Calculated properties

Calculations on indium on the palladium site (In_Pd) (site 1 of 5) in AgPd14Cr (P4/mmm, tetragonal) (1 out of 28) with PBEsol+DMFT yield a largest lasting magnetic moment of any d shell in the paramagnetic regime of 4.334 Bohr magnetons and a largest instantaneous d-shell magnetic moment of 4.423 Bohr magnetons.
With PBEsol+DMFT, we obtain for arsenic on the germanium site (As_Ge) in FeGe2 (I4/mcm, tetragonal) (1 out of 16) a largest lasting magnetic moment of any d shell in the paramagnetic regime of 0.975 Bohr magnetons and a largest instantaneous d-shell magnetic moment of 1.924 Bohr magnetons.
With PBEsol+DMFT, we obtain for a slab model of the (100) surface of Mn2YGeSi (thickness ~8 Å, Re replacing the outermost Mn atoms) a largest lasting magnetic moment of any d shell in the paramagnetic regime of 0.846 Bohr magnetons, a largest instantaneous d-shell magnetic moment of 2.153 Bohr magnetons and a mass enhancement factor of 1.448.
With PBEsol+DMFT, we obtain for neutral carbon on the silicon site (C_Si) (site 2 of 2) in MoSi7C8 (I-4m2, tetragonal) (32-atom host supercell) a largest lasting magnetic moment of any d shell in the paramagnetic regime of 1.316 Bohr magnetons and a largest instantaneous d-shell magnetic moment of 2.071 Bohr magnetons.
With PBEsol+DMFT, we obtain for RuTl2Cl2Br4(110) (C2/m, monoclinic) (film thickness 11.3 Å) a largest lasting magnetic moment of any d shell in the paramagnetic regime of 1.714 Bohr magnetons and a largest instantaneous d-shell magnetic moment of 2.115 Bohr magnetons.
With PBEsol+DMFT, we obtain for SnFe3Hf2 (P6_3/mmc, hexagonal) a largest lasting magnetic moment of any d shell in the paramagnetic regime of 1.048 Bohr magnetons, a largest instantaneous d-shell magnetic moment of 2.010 Bohr magnetons and a mass enhancement factor of 2.686.
With PBEsol+DMFT, we obtain for Sn2PtFeNb2 (I-42d, tetragonal) a largest lasting magnetic moment of any d shell in the paramagnetic regime of 0.055 Bohr magnetons and a largest instantaneous d-shell magnetic moment of 1.740 Bohr magnetons.
With PBEsol+DMFT, we obtain for platinum on the iridium site (Pt_Ir) in GaNiIr2 (Fm-3m, cubic) (1 out of 16) a largest lasting magnetic moment of any d shell in the paramagnetic regime of 0.377 Bohr magnetons and a largest instantaneous d-shell magnetic moment of 1.073 Bohr magnetons.
With PBEsol+DMFT, we obtain for Mg3VO4 (P2/c) a largest lasting magnetic moment of any d shell in the paramagnetic regime of 2.908 Bohr magnetons and a largest instantaneous d-shell magnetic moment of 2.983 Bohr magnetons.
With PBEsol+DMFT, we obtain for a neutral vacancy on the manganese sublattice (V_Mn) (15-fold site) in FeMn3P2 (Pmc2_1, orthorhombic) (24-atom host supercell) a largest lasting magnetic moment of any d shell in the paramagnetic regime of 2.426 Bohr magnetons and a largest instantaneous d-shell magnetic moment of 2.882 Bohr magnetons.
Calculations on a neutral vacancy on the sulfur sublattice (V_S) (site 1 of 8) in MoNb2SnS8 (P3m1, trigonal) (36-atom host supercell) with PBEsol+DMFT yield a largest lasting magnetic moment of any d shell in the paramagnetic regime of 0.294 Bohr magnetons and a largest instantaneous d-shell magnetic moment of 1.758 Bohr magnetons.
With PBEsol+DMFT, we obtain for a neutral B vacancy in CrCoB (Fmmm) (36-atom cell) a largest lasting magnetic moment of any d shell in the paramagnetic regime of 0.328 Bohr magnetons and a largest instantaneous d-shell magnetic moment of 1.940 Bohr magnetons.
Calculations on AuMn22C6 (R3m, rhombohedral) with PBEsol+DMFT yield a largest lasting magnetic moment of any d shell in the paramagnetic regime of 0.869 Bohr magnetons and a largest instantaneous d-shell magnetic moment of 2.289 Bohr magnetons.
Calculations on MnYB4 (Pbam, orthorhombic) with PBEsol+DMFT yield a largest lasting magnetic moment of any d shell in the paramagnetic regime of 0.696 Bohr magnetons and a largest instantaneous d-shell magnetic moment of 1.968 Bohr magnetons.
With PBEsol+DMFT, we obtain for Ni6PtMn2 (C2/m, monoclinic) a largest lasting magnetic moment of any d shell in the paramagnetic regime of 3.418 Bohr magnetons and a largest instantaneous d-shell magnetic moment of 3.606 Bohr magnetons.
With PBEsol+DMFT, we obtain for Ni2Cu5MnCa4As8 (I-42m, tetragonal) a largest lasting magnetic moment of any d shell in the paramagnetic regime of 3.456 Bohr magnetons and a largest instantaneous d-shell magnetic moment of 3.630 Bohr magnetons.